Crystal	System	Method	Remark	κph (T = 300 K, n_def = 1 × 10¹⁷ cm⁻³) [W/mK]	κ_lat(300 K) at a defect concentration of 1×10¹⁸ cm⁻³ [W/mK]	Phonon contribution to the thermal conductivity at room temperature with 1 × 10¹⁹ defects per cm³ [W/mK]	Lattice heat conductivity for 1 × 10²⁰ defects per cubic centimetre at room temperature [W/mK]
β-SiC	Re_{Si} center, defect charge +1, spin moment 2 μB, phonon-electron scattering not included	PBEsol (partly with r2SCAN force constants) + T-matrix and Boltzmann transport	the same calculation in r2SCAN missed its lab check on dopants that give free carriers; the defect's scattering is probably a little low; leaves out scattering by the defect's spin or reorientation	477	446	344	157